Simulation summary

H interstitial defect near the HfO$_{2}$–GaN(0001) interface, 5.1 Å into GaN from interface 2, N face (000-1) of GaN against HfO$_{2}$, bonded to 1 N at charge +1 and to 3 Ga at charge -1
functional: HSE06 hybrid DFT
remark: one site in one model; one charge is only metastable; this method missed its lab check
thermodynamic charge-state transition energy (+1/0) from the valence band top of GaN: 4.26 eV
E$_{CBM}$(GaN) − ε(+1/0): -1.05 eV
(+1/0) charge transition level above the VBM of amorphous HfO$_{2}$: 4.89 eV
CTL (+1/0) depth below the a-HfO$_{2}$ CBM: 0.66 eV

Si on Ga's site with added H near the interface of Al2SiO5 on GaN(0001), d = 3.5 Å into GaN, interface 1: Ga-polar GaN(0001)/Al$_{2}$SiO$_{5}$
functional: r2SCAN meta-GGA
remark: one site in one model; the passivant doesn't stay bonded at the defect; the same calculation in HSE06 missed its lab check
thermodynamic charge-state transition energy (+2/0) from the valence band top of GaN: 1.82 eV